DFT results

formula  symmetry  system  method  remark  result
Ag$_2$CdSiS$_4$  Pmn2$_1$, No. 31  conduction electrons  r2SCAN + SOC  -  S at carrier concentration 1e+18 cm⁻³ and T = 300 K -302 μV/K; S at carrier concentration 1e+19 cm⁻³ and T = 300 K -128 μV/K; S at carrier concentration 1e+20 cm⁻³ and T = 300 K -34 μV/K
RbFeF$_3$  Cmmm, No. 65  -  r2SCAN+U and HSE06  -  electronic contribution to the dielectric constant 2.33; ionic permittivity 4.52; refractive index 1.53; double refraction 0.015; reflectance in the transparent region below the gap 0.044; electronic polarizability volume 5.33 Å³ per formula unit
BaZrO$_3$  Imma, No. 74  hole carriers  r2SCAN + SOC  -  maximum power factor per unit relaxation time (PF/τ) at 300 K 35 ×10¹⁰ W/(m K² s); maximum power factor per unit relaxation time (PF/τ) at 600 K 65 ×10¹⁰ W/(m K² s); maximum power factor per unit relaxation time (PF/τ) at 900 K 82 ×10¹⁰ W/(m K² s)
AgHg2InTe4  I-42m  -  r2SCAN + SOC  The undoped crystal's own electrons and holes change the coefficient by 10 μV/K or more up to 10¹⁹ per cm³ at 300 K, up to 10¹⁹ at 600 K and up to 10²⁰ at 900 K, and the second set's often at heavier doping and lower temperature too. Those values, of which some even have their sign reversed, hang on the gap, and on giving electrons and holes the same relaxation time. r2SCAN usually makes a gap too narrow. HSE06 gives these bands a gap of 0.25 eV  thermoelectric power of the undoped crystal at 300 K with density-of-states scattering -55 μV/K; thermoelectric power of the undoped crystal at 600 K with density-of-states scattering -43 μV/K; thermoelectric power of the undoped crystal at 900 K with density-of-states scattering -38 μV/K
BeAs$_2$  C2/c, No. 15  -  r2SCAN meta-GGA  -  thermal expansion contribution to the band gap temperature coefficient at 300 K -0.01 meV/K; ΔE$_g$ from zero-point lattice expansion -4 meV; implicit (lattice dilation) shift of E$_g$ at 300 K from its static-lattice value -6 meV
KMgPO4·H2O  Pmn21  -  r2SCAN meta-GGA  -  upper-bound estimate of the polarization reversal barrier E$_b$ 307 meV per atom; upper bound to the double-well depth of the polar distortion 164 meV per atom; upper limit of the intrinsic coercive field 341 MV/cm; energy difference ΔE (non-polar reference minus polar structure) 164 meV per atom
AgIn5Te8  P-42m  -  r2SCAN + SOC  The undoped crystal's own electrons and holes change the coefficient by 10 μV/K or more up to 10¹⁸ per cm³ at 600 K and up to 10¹⁹ at 900 K, and the second set's often at heavier doping and lower temperature too. Those values, of which some even have their sign reversed, hang on the gap, and on giving electrons and holes the same relaxation time. r2SCAN usually makes a gap too narrow. HSE06 gives these bands a gap of 0.90 eV  Seebeck coefficient along a at zero doping and T = 300 K -537 μV/K; Seebeck coefficient along a at zero doping and T = 600 K -332 μV/K; Seebeck coefficient along a at zero doping and T = 900 K -235 μV/K; Seebeck tensor component S$_{cc}$ at 300 K without doping -709 μV/K; Seebeck tensor component S$_{cc}$ at 600 K without doping -486 μV/K; Seebeck tensor component S$_{cc}$ at 900 K without doping -397 μV/K
inverse spinel NiIn$_2$S$_4$  Imma, No. 74  at 300 K  r2SCAN meta-GGA  -  a-axis κ$_{ph}$ within one 100 nm crystallite 3.0 W/mK; κ$_L$ along b in a single 100 nm grain 3.4 W/mK; phonon thermal conductivity in the c direction inside one 100 nm grain 3.1 W/mK